Computed values

MgB2C6 in P21/c, element: C | r2SCAN | average screening contribution to the C 1s shift -0.22 eV
MnVLu2C3 in #8, element: C | r2SCAN | average screening contribution to the C 1s shift -1.39 eV